Computed values

With DFT-r2SCAN, we obtain for Ca3Ag8Au (R3m, rhombohedral) a L* value of 88, a CIELAB a* of -1, a CIE b* of 11 and a CIELAB chroma of 11. With r²SCAN+rVV10, we obtain for InSn2Sb3 (I4/mmm, tetragonal) an interband part of Im ε(ω) at a photon energy of 3 eV of 7.6 and an interband part of Im ε(ω) at a photon energy of 5 eV of 3.6. Calculations on In4GaSn (C2/m) with DFT-r2SCAN yield an interband part of Im ε(ω) at a photon energy of 3 eV of 8.8 and an interband part of Im ε(ω) at a photon energy of 5 eV of 1.9. Calculations on Sr3BiAs (Pmmn, orthorhombic) with r²SCAN+rVV10 yield an elastic modulus c11 of 69.7 GPa, an elastic modulus c12 of 16.7 GPa, an elastic modulus c13 of 32.3 GPa, an elastic modulus c22 of 59.2 GPa, an elastic modulus c23 of 16.4 GPa and an elastic modulus c33 of 56.5 GPa. With DFT-r2SCAN, we obtain for Nb2Mn21B6 (Fm-3m, cubic) a niobium 4d occupation number per atom of 4.4, an occupied Nb 4d band centre relative to EF of -2.23 eV, a manganese 3d occupation number per atom of 5.7, an occupied Mn 3d band centre relative to EF of -2.57 eV, a boron 2p occupation number per atom of 2.9 and an occupied B 2p band centre relative to EF of -3.81 eV. Calculations on Y5RuAu2 (Pbam, orthorhombic) with DFT-r2SCAN yield an yttrium 4d occupation number per atom of 2.0, an occupied Y 4d band centre relative to EF of -1.80 eV, a ruthenium 4d occupation number per atom of 7.6, an occupied Ru 4d band centre relative to EF of -2.02 eV, a gold 5d occupation number per atom of 9.6 and an occupied Au 5d band centre relative to EF of -5.03 eV. With DFT-r2SCAN, we obtain for BaNi3As2 (C2/m, monoclinic) an elastic modulus c44 of 43.8 GPa, an elastic modulus c55 of 44.8 GPa, an elastic modulus c66 of 10.9 GPa, an elastic modulus c15 of -11.5 GPa, an elastic modulus c25 of 8.8 GPa and an elastic modulus c35 of 13.2 GPa. With DFT-r2SCAN, we obtain for Zr6CuAl2 (P-62m, hexagonal) a reflectance at 450 nm of 51 %, a reflectance at 550 nm of 56 %, a reflectance at 633 nm of 59 % and a reflectance at 650 nm of 59 %. Calculations on Li3BiBr6 (C2, monoclinic) with r²SCAN+rVV10 yield an electron effective mass along b of 0.74 m0, an electron effective mass at 7° from the normal to the bc plane of 0.99 m0 and a me* at 7° from c of 4.8 m0. Calculations on Co2TaTe6 (C2/m, monoclinic) with r²SCAN+rVV10 yield a 400–700 nm absorption cross section per volume of a sphere in water in the small-particle limit of 14 μm²/μm³ and a 700–1350 nm absorption cross section per volume of a sphere in water in the small-particle limit of 3.8 μm²/μm³. Calculations on EuBiW2O9 (Pnma, orthorhombic) with DFT-r2SCAN yield a formation enthalpy of -2.37 eV/atom. Calculations on Ti7Zn2In3 (Fmmm, orthorhombic) with DFT-r2SCAN yield a titanium 3d occupation number per atom of 3.0, an occupied Ti 3d band centre relative to EF of -1.39 eV, a zinc 3d occupation number per atom of 9.9, an occupied Zn 3d band centre relative to EF of -7.24 eV, an indium 5s occupation number per atom of 1.2 and an occupied In 5s band centre relative to EF of -6.34 eV. Calculations on Ga2AlTe3 (C2/m, monoclinic) with r²SCAN + spin-orbit coupling yield a SOC-corrected r2SCAN band gap of 1.24 eV. Calculations on C14H10Cl2Cu2N4 (P2_1/c, monoclinic) with DFT-HSE06 yield a calculated minimum direct band gap of 1.75 eV and a calculated band gap with SOC of 1.69 eV. Calculations on Y8RhIn3 (P6_3mc, hexagonal) with DFT-r2SCAN yield a ⟨q_Bader⟩(Y) of 1.34 e, a ⟨q_Bader⟩(Rh) of -3.37 e and a ⟨q_Bader⟩(In) of -2.44 e. Calculations on CaSc2Au4Al (R-3m, rhombohedral) with DFT-r2SCAN yield a real part of the dielectric constant at a wavelength of 633 nm of -8.1 and a dielectric loss factor ε″ at 633 nm wavelength of 18. Calculations on Mg2ZnBN3 (P63/mmc) with r²SCAN + spin-orbit coupling yield a spin splitting of the valence band of 0.00 meV, a valence-band spin-splitting coefficient α of 0.00 eV Å, a conduction-band spin splitting of 0.00 meV and a CB spin-splitting coefficient α of 0.00 eV Å. Calculations on In2HfF11 (Ibam) with r²SCAN shifted to the HSE06 gap yield a refractive index in the long-wavelength limit of 1.59, a high-frequency dielectric constant ε∞ of 2.53, a refractive index at a wavelength of 589 nm of 1.65, a long-wavelength Δn of 0.276, a birefringence at 589 nm of 0.380 and a constringence of 10. Calculations on Y3MgAlS7 (P63) with DFT-r2SCAN yield an yttrium 4d occupation number per atom of 1.7, an aluminum 3p occupation number per atom of 1.6, a sulfur 3p occupation number per atom of 4.9 and an occupied S 3p band center relative to the valence band maximum of -2.10 eV. With r²SCAN shifted to the HSE06 gap, we obtain for La2FeN3 (C2/c, monoclinic) a calculated absorption threshold measured from the band-gap energy of 0.26 eV, a direct-transition absorption onset at α = 10 × 10⁴ cm⁻¹ of 2.13 eV, an α_dir(589 nm) of 8.3 per μm and an ideal solar conversion efficiency of a 0.5 micron thick PV cell without phonon-assisted absorption of 23.5 %. Calculations on CaRuGe2 (P2_1/m, monoclinic) with DFT-r2SCAN yield an interband part of Im ε(ω) at a photon energy of 3 eV of 11 and an interband part of Im ε(ω) at a photon energy of 5 eV of 7.6. Calculations on the 121Sb Mössbauer spectrum of Np2AuSb4 (P-4m2, tetragonal) with r²SCAN+rVV10 yield an average isomer shift relative to InSb of -0.25 mm/s. Calculations on NbWO5 (C2/c, monoclinic) with GW (G₀W₀@HSE06) yield a calculated minimum direct band gap of 1.39 eV, a renormalisation factor Z at the valence-band maximum of 0.78 and a Z_CBM of 0.80. Calculations on K2HgCl2F2 (Pbam, orthorhombic) with DFT-r2SCAN yield an electron effective mass of 0.61 m0.